Simulation summary

[vdW-DF3-opt1] LaYBi (P4/nmm), neutral La vacancy, 24-atom cell: density of states within about 0.4 eV of the Fermi level = 1.180 states/eV per atom
[LDA] orthorhombic Mg2RhIn3 (#51): density of states within about 0.4 eV of the Fermi level = 0.349 states/eV per atom
[vdW-DF3-opt1] orthorhombic Pd5Al3 (#55): density of states within about 0.4 eV of the Fermi level = 0.334 states/eV per atom
[HSE] Ba2Zn4In3Sn (P-4m2), Li substituting for Zn (site 2 of 3), 1 in 16: density of states within about 0.4 eV of the Fermi level = 0.370 states/eV per atom
[GGA-PBEsol] trigonal dititanium carbide (#166), N-on-C substitution (NC), 1 out of 12 (remark: doubtful: it relaxed to a cell whose proportions differ from the given one's by over 8%): density of states within about 0.4 eV of the Fermi level = 0.652 states/eV per atom
[LDA] hexagonal Mg14GaSn (#187): density of states within about 0.4 eV of the Fermi level = 0.411 states/eV per atom
[GGA-PBEsol] monoclinic TaNbV10 (#12): density of states within about 0.4 eV of the Fermi level = 1.568 states/eV per atom, energy of mixing from NbV5 and TaV5 in the Cmmm structure = 0.566 meV/atom, shear modulus (Hill average) = 38.42 GPa, Young's modulus (Hill average) = 108.1 GPa, highest zone-centre vibration of the computed cell = 264.9 cm⁻¹, Poisson's ratio (Hill average) = 0.407
[LDA] orthorhombic TiMo2Ge6 (#21): density of states within about 0.4 eV of the Fermi level = 0.408 states/eV per atom
[GGA-PBEsol] rhombohedral Y8Ge3TeSe4 (#166): density of states within about 0.4 eV of the Fermi level = 0.263 states/eV per atom
[HSE] orthorhombic Zr3IrN (#63), neutral Zr vacancy defect (VZr) (14-fold site), 30-atom host supercell: density of states within about 0.4 eV of the Fermi level = 0.475 states/eV per atom
[LDA] tetragonal SrAgAl3Ga3 (#99): density of states within about 0.4 eV of the Fermi level = 0.273 states/eV per atom
[r²SCAN] monoclinic In3GaS4Te2 (#8), neutral Te-on-S antisite defect (TeS) (site 2 of 4), 30-atom host supercell: density of states within about 0.4 eV of the Fermi level = 0.061 states/eV per atom
[mBEEF] trigonal Ti3TaAl2N2 (#156), C-on-N substitution (CN) (next to 3 Ta and 3 Ti), 1 out of 8: density of states within about 0.4 eV of the Fermi level = 0.392 states/eV per atom
[r²SCAN] hexagonal ScRh6As4 (#187), neutral Rh vacancy defect (VRh) (4-fold site), 33-atom host supercell: density of states within about 0.4 eV of the Fermi level = 0.493 states/eV per atom
[r²SCAN] paramontroseite vanadium dioxide, Mn-on-vanadium substitution (Mn_{V}), 25% Mn substitution: density of states within about 0.4 eV of the Fermi level = 0.306 states/eV per atom, spin polarisation near the Fermi level = 98.12 %, net spin moment of the cell = 6 μB, largest spin moment on one atom = 2.777 μB
[r²SCAN] trigonal HfZr2Se3Te3 (#156), neutral Te vacancy defect (VTe) (site 2 of 3), 36-atom host supercell: density of states within about 0.4 eV of the Fermi level = 0.305 states/eV per atom